{"formula": "F-43m AlAs host with sulfur incorporated at 3.12% of the arsenic lattice positions (6.8×10²⁰ cm⁻³)", "case": "regular array of uncharged dopant atoms, r2SCAN-optimized cell of the undoped host, site point group -43m", "xc": "r²SCAN", "remark": "not checked against measurements", "mean S nearest-neighbour bond length [Å]": 2.471, "S offset from the regular lattice position [Å]": 0.00, "average first-nearest-neighbor (1NN) distance at the host site prior to substitution [Å]": 2.459}